Computed values

Task: estimate the HSE06 on r2SCAN+rVV10 geometries result for wurtzite AlN with Ca on 16.7% of the cation sites and Hf on 16.7% of the cation sites ((0001) film at 0% biaxial strain, one quasi-random Al32Ca8Hf8N48 cell, lowest unconstrained path found for polarization reversal in 48 formula units).
Answer: calculated Eg (at the transition state) 2.9 eV

Q: What does DFT (r2SCAN) give for a Br interstitial in tantalum mononitride (P-6m2) (most stable site, Br takes a site of N and pushes that atom out, Br next to 6 N and 6 Ta, host N displaced off the lattice sites)?
A: The Bader charge on Br is -0.75 e and the Bader atomic volume of bromine is 14.5 Å³.

Q: What does harmonic transition-state theory on r2SCAN+rVV10//rev-vdW-DF2 give for the reaction H2* → 2 H* on Ru(0001) precovered with 1.3 cymene per nm² (1.59 nm² cell, cymene: p-cymene) (remark: the same calculation in rev-vdW-DF2 missed its lab check on clean surfaces' barriers; any barrier to entering the layer is left out)?
A: The log10 of the reactive sticking coefficient at 300 °C, neglecting site blocking by the layer is 0.0.

Task: estimate the G0W0@ωB97X-D3(BJ)//ωB97X-D3(BJ) result for gaseous P(iPr)3 (name: triisopropylphosphine).
Answer: ionisation energy of occupied level 1, counted from the highest, degenerate levels grouped 8.1 eV, ionisation energy of occupied level 2, counted from the highest, degenerate levels grouped 10.3 eV, ionisation energy of occupied level 3, counted from the highest, degenerate levels grouped 12.0 eV, ionisation energy of occupied level 4, counted from the highest, degenerate levels grouped 12.4 eV, ionisation energy of occupied level 5, counted from the highest, degenerate levels grouped 13.6 eV and ionisation energy of occupied level 6, counted from the highest, degenerate levels grouped 13.8 eV

Task: estimate the DFT (r2SCAN) result for a Ga atom (bonded to 4 O; 2.96 Å from the defect) at an O vacancy with one H 3.6 Å away (charge -1; as H on metal; the missing O was bonded to 1 Ga and 3 Zn; the metals nearest to the vacant site are Zn at 1.2 Å, Ga at 1.6 Å, Zn at 2.4 Å, Ga at 3.0 Å and Ga at 3.5 Å) in amorphous In-Ga-Zn-O (In:Ga:Zn = 1:3:2) (remark: such values missed their lab check; a learned potential made the glass; metals trap two of the electrons, and in HSE06 such forms are almost never as stable as charge +1).
Answer: ⁷¹Ga quadrupole coupling C_Q (eQV_zz/h) 22.2 MHz and quadrupole asymmetry parameter η 0.81

Task: estimate the LAK on r2SCAN geometries result for P-site-doped GaP (F-43m) with 3.9×10²⁰ S atoms per cm³ (1.56% of that sublattice) (periodic array of neutral dopants, at the undoped r2SCAN lattice, no spin-orbit coupling) (remark: the same calculation in HSE06 missed its lab check; the sampled k-points may miss some valleys).
Answer: optical mass of the pristine host at the same free-electron density with compensating jellium 0.401 mₑ and bare free-carrier plasmon energy of the impurity-free host with the same number of added electrons in jellium 1.15 eV

Q: What does DD-PBE0 on HSE06 geometries give for Pt on Mg's site in MgO (Fm-3m) (charge +1, spin 1/2, about D4h symmetry, nucleus: Pt with 6 O at 2.06 to 2.26 Å, part of the defect and with the most spin) (remark: transition-metal guests' couplings missed their lab check; the orbital term is left out, and may be large)?
A: The anisotropic ¹⁹⁵Pt hyperfine coupling constant b (A∥ = a + 2b) is 239 MHz.

Q: What does a mean-field microkinetic model on rev-vdW-DF2 (worse than guessing on published processes) give for thermal Mo ALD on Mo(111) with Mo((CH3)3CN)2(N(CH3)2)2 as the precursor and then HCOOH as the co-reactant (doses: 10 Pa for 2 s then 100 Pa for 10 s, with 5 s purges) (remark: this model missed its lab check; the model has no sink for the precursor's carbon, so any that stays limits growth; saturation is unsure, as dense layers rebuild the surface; self-limited growth, with solid MoC favoured)?
A: The net Mo loading per cycle at T = 300 °C is 0.39 atoms/nm² and the net Mo loading per cycle at T = 400 °C is 0.46 atoms/nm².

Q: What does rev-vdW-DF2 give for the HCN/IrAl(110) adsorption system (Al/Ir-terminated, 15.6 Al/nm² preadsorbed) (1.02 nm² cell) (remark: this method missed its lab check on clean surfaces)?
A: The adsorption energy ΔE_ads (exothermic negative) is -1.71 eV and the adsorption energy difference from the bare surface (positive if weaker) is -0.46 eV.

Task: estimate the rev-vdW-DF2 result for Rh(EtCp)(cod) adsorbed on Rh(211) precovered with 11.2 H per nm² (1.78 nm² cell, cod: 1,5-cyclooctadiene) (remark: this method missed its lab check on clean surfaces; an adsorbate's ring lies on the surface, and has nearly left its metal).
Answer: adsorption energy ΔE_ads (exothermic negative) -2.33 eV

Q: What does HSE06 on r2SCAN geometries give for a Zn atom (bonded to 4 O; 3.50 Å from the defect) at interstitial H (charge -1; as H on metal; nearest metals Zn at 1.6 Å, Zn at 2.0 Å, Zn at 3.2 Å, Ga at 3.2 Å and Zn at 3.5 Å) in amorphous Ga-Zn-O with Ga:Zn = 1:1 (remark: such values missed their lab check; a learned potential made the glass; usually not the lowest form at this charge)?
A: The C_Q(⁶⁷Zn) is 29.8 MHz.

Task: estimate the LAK on r2SCAN geometries result for an O atom (bonded to 4 In; 3.60 Å from the defect) at two interstitial H from a split H2 (charge 0; as one H on metal and a hydroxyl; the metals nearest to either H are In at 1.7 Å, In at 2.7 Å, In at 2.8 Å, In at 2.9 Å and In at 3.2 Å) in am-In2O3 (remark: such values missed their lab check; a learned potential made the glass; includes a lasting rearrangement of the glass).
Answer: ¹⁷O quadrupole coupling constant (C_Q) -2.71 MHz

Task: estimate the r2SCAN ΔSCF on r2SCAN+rVV10 geometries result for a surface O atom (bonded to 3 Al, and to Al of the adsorbate; 2.7 Å below the adsorbate-free surface's top heavy atom) beside the adsorbed product of the step O-H* + AlMe2(OiPr) → O-AlMe(OiPr)* + CH4 on chlorinated α-Al2O3(0001) surface with 5.1 nm⁻² terminal Cl and 5.1 nm⁻² bridging OH (coverage 0.73 per nm²) (remark: its lab check passed, but had no case like this; the product may have lower forms).
Answer: binding energy Eb of the oxygen 1s level with respect to the vacuum level of the surface without adsorbates (calibrated to one measured line) 538.21 eV, O 1s binding energy shift relative to the substrate peak 0.09 eV, initial-state contribution to the O 1s core-level shift relative to the substrate peak 0.23 eV and final-state (screening) contribution to the O 1s binding energy shift from the substrate line -0.14 eV

Task: estimate the HSE06 on r2SCAN geometries result for an O atom (bonded to 1 In and 3 Ga at 1.94 to 2.29 Å) in amorphous In-Ga-O with In:Ga = 1:2 (defect-free, quenched sample 3) (remark: such values missed their lab check; a learned potential made the glass).
Answer: ¹⁷O quadrupole coupling constant (C_Q) 3.30 MHz

Q: What does ωB97M-V//ωB97X-D3(BJ) give for the gas-phase silylation reaction SnCl2 + SiHCl3 → Sn(SiCl3)Cl + HCl?
A: The quantum tunnelling correction factor at 100 °C from the Eckart model for the highest transition state is 1.6, the quantum tunnelling correction factor at 200 °C from the Eckart model for the highest transition state is 1.4, the quantum tunnelling correction factor at 300 °C from the Eckart model for the highest transition state is 1.2 and the quantum tunnelling correction factor at 400 °C from the Eckart model for the highest transition state is 1.2.

Task: estimate the DFT (r2SCAN) result for an extra Ir atom in borophosphosilicate glass with three B and two P to 14 Si (charge +2, mean over cells' lowest sites) (remark: this method missed its lab check; the glass is a bond-switching model).
Answer: nearest-neighbour distance from Ir 1.98 Å

Q: What does rev-vdW-DF2 give for the band of the antisymmetric C-H stretch of CH3 bonded to C (12 modes per cell) at the reacting site after the step Si-H* + Mo(NtBu)2(NMe2)2 → Si-Mo(NtBu)2(NMe2)* + HNMe2 on Si(100)-(2×1), with one H on each dimer atom (1.2 nm² cell) (remark: the product may have lower forms)?
A: The intensity-weighted band center in the harmonic approximation is 3015 1/cm.

Q: What does r2SCAN with a full core hole give for the mean spectrum of 8 random O atoms in amorphous In-Ga-Zn-O (In:Ga:Zn = 5:1:6) (defect-free, quenched sample 5, 1 eV broadening, energy scale calibrated to ZnO's measured peak) (remark: such values missed their lab check; a learned potential made the glass)?
A: The leading-edge position of the O K-edge XAS at σ_abs = 0.25 Mb is 531.51 eV, the absorption-weighted mean photon energy ⟨E⟩ at the O K edge from 528 to 548 eV is 538.42 eV, the position of the 1st of 2 absorption peaks at the O K edge is 533.9 eV and the O K-edge XAS peak position (peak 2 of 2) is 537.9 eV.

Q: What does DLPNO-CCSD(T)/CBS//B3LYP-D4 plus ωB97M-V/SMD solvation give for the aqueous cleavage of the Si-N bond of SiF3-N(CH3)SiH3 (a cluster model of SiCN) by HF (3 further explicit waters, etchant at 1 mol/L, associative path) (remark: this method missed its lab check; in ωB97M-V/SMD it lies below a neighboring minimum, so is no barrier from that side)?
A: The Gibbs free energy of the second transition state (H transfer) relative to the separated reactants at 25 °C is 16.7 kJ mol⁻¹.

Task: estimate the HISS result for an N dangling bond (backed by two Si) with added CH3 near the interface of nitrided SiO2 on Si(001) (2.0 Å into the amorphous SiO2 from interface 2) (remark: one site in one model; the site was built around H, so may be tight; a lower structure may be missing; not checked against measurements).
Answer: CH3-radical binding energy (bound if >0), q = 0 before and after binding 2.72 eV, Eb (positive = bound) vs. free CH3 radical, EF = E_VBM of Si 2.72 eV, passivation energy relative to a free CH3 radical (positive for binding), mid-gap Fermi level in Si 2.07 eV and Eb relative to an isolated CH3 radical (positive if bound), EF at the conduction-band minimum of Si 1.36 eV

Q: What does r2SCAN with HSE06 band edges give for an Ag interstitial in ordered Ga0.875Al0.125As (F-43m) (an ordered alloy) (remark: a lower state may be missing)?
A: The highest thermodynamically stable charge state is 1 e and the lowest value of q among the stable charge states is 0.00 e.

Task: estimate the r2SCAN+rVV10 result for a shorted capacitor of tetragonal (P4mm) PbZr0.5Ti0.5O3 (001) between V(001) electrodes (16 cation planes thick, ending in (Zr,Ti)O2 below and PbO above, ordered alloy, bcc V strained to fit the film, single domain) (remark: not checked against measurements).
Answer: lower principal misfit strain in the electrode fitted to the film (+ tensile, − compressive) -5.3 % and first principal strain ε1 of the electrode lattice-matched to the film (tension positive) -5.3 %

Q: What does RPBE//r2SCAN+rVV10 give for the etch step (*Ge)(*GeH)2Ge(NH2) + HF(g) → (*Ge)(*GeH)GeF(NH2) + *GeH2 (HF breaking the Ge-Ge chain bond) on Ge(110) with a single hydrogen atom chemisorbed on each first-layer germanium atom (1.36 nm² cell) (remark: r2SCAN+rVV10 missed its lab check on barriers)?
A: The forward barrier from the adsorbed state is 2.42 eV, the E(TS) − E(separated reactants) is 2.00 eV and the reverse barrier is 0.72 eV.

Q: What does HSE06 (relaxed in HSE06) give for an O vacancy in amorphous In-Sn oxide (In:Sn = 1:1) (10 sampled sites that can trap electrons, Fermi level at the conduction band minimum) (remark: a learned potential made the glass; not checked against measurements)?
A: The percentage of sites with q = +2 as the lowest-energy charge state is 80 % and the percentage of sites with q = 0 as the lowest-energy charge state is 20 %.

Task: estimate the r2SCAN + T-matrix and Boltzmann transport result for a Nb-on-Ga substitution in IGZO (R3m) (ordered model, charge +2, no free-carrier scattering, 1e20 defects/cm³) (remark: this method missed its lab check on dopants that give free carriers; the real, disordered material conducts heat much less well).
Answer: average mass-only phonon-defect scattering rate at 1.5 THz 0.066 ns⁻¹

Q: What does DFT (r2SCAN) give for a V_O defect in the vicinity of the interface between Al2O3 and the In-terminated (001) surface of InP (5.8 Å into the amorphous Al2O3 from interface 2, the lower cation-terminated (001) face of InP against Al2O3, at a site bonded to 3 Al, Fermi level at the VBM of InP, against O2 molecules) (remark: one site in one model; not checked against measurements)?
A: The formation energy (q = +1) is 5.64 eV and the formation energy (q = 0) is 6.58 eV.

Q: What does r2SCAN on r2SCAN+rVV10 geometries give for the reaction Ge-S + NH3 → Ge-NH2 + H-S of one molecule with one Ge-S bond in GeS2 in non-crystalline form (at one 2.15 Å bond picked for a low transition state, with the attacked Ge bonded to 3 S, and the leaving S to 2 Ge at an angle of 105° to the bond) (remark: the same calculation in r2SCAN+rVV10 missed its lab check on reaction energies; a learned potential made the glass; other bonds change too; includes a settling of the glass itself)?
A: The product-state energy with the free molecule plus empty glass as the zero of energy (negative = more stable) is -0.67 eV.

Q: What does DFT (PBEsol) give for the band of the bend of NH bonded to two Si (2 modes per cell) at the reacting site before the step N-H* + B2H6 → N-B2H5* + H2 on β-Si3N4(0001) (NH2: 6.0 nm⁻², NH: 6.0 nm⁻²) (1.5 nm² cell) (remark: such values missed their lab check in r2SCAN+rVV10)?
A: The intensity-weighted band center in the harmonic approximation is 1183 1/cm.

Task: estimate the DFT (r2SCAN) result for interstitial H in amorphous In-Ti-O with an In/Ti atomic ratio of 5/1 (charge -1, with H bonded to In at 1.95 Å, In at 2.09 Å, In at 2.25 Å, and 2.51 Å from the nearest O) (remark: a learned potential made the glass; this method's wavenumbers just missed their lab check).
Answer: highest harmonic vibrational frequency of H 1337 1/cm and Bader charge of H -0.51 e

Task: estimate the r2SCAN with a full core hole result for an O atom (neighbours Ga at 1.88 Å (which has 4 O), In at 2.13 Å (6 O), In at 2.26 Å (6 O)) in amorphous In-Ga-Zn-O (In:Ga:Zn = 3:2:1) (defect-free, quenched sample 5, 1 eV broadening, energy scale calibrated to ZnO's measured peak) (remark: such values missed their lab check; a learned potential made the glass).
Answer: leading-edge position of the O K-edge XAS at σ_abs = 0.25 Mb 531.87 eV, absorption-weighted mean photon energy ⟨E⟩ at the O K edge from 528 to 548 eV 537.95 eV and X-ray energy at which the O K-edge absorption has its only peak 534.1 eV

Q: What does BEEF-vdW on rev-vdW-DF2 geometries give for an ordered monolayer of the amine C12H27N (R-NH2 → RNH2*, R = dodecyl) on adsorbate-free Au(111) surface (5.49 molecules per nm², 2 per cell) (remark: this kind of calculation missed its lab check; such changes were mostly too negative; without the herringbone reconstruction; not every molecule is bonded to the surface)?
A: The work function change upon coating is -2.03 eV.

Q: What does PBE0-D3(BJ)//ωB97X-D3(BJ) give for the gas-phase reaction Hf(OH)2Cl2 + H2O → Hf(OH)3Cl + HCl (remark: the same calculation in ωB97M-V missed its lab check on activation energies; the saddle lies below the separated products)?
A: The enthalpic barrier at 298 K from infinitely separated reactants along the singlet reaction path is 17.9 kJ mol⁻¹.